Simulation summary

- AsTeSe4(201) surface (C2/m), terminated by half a layer of Se over As and, on the other side, terminated by half a layer of Se over Se and Te: r2SCAN+rVV10 mean surface energy 0.27 J/m², mean tensile surface stress averaged over directions -1.2 N/m
- AlIn3P4 (P-43m), Sn-for-In substitution: r2SCAN with HSE06 band edges transition level above valence band (+1/0) 1.99 eV, transition level below conduction band (+1/0) 0.02 eV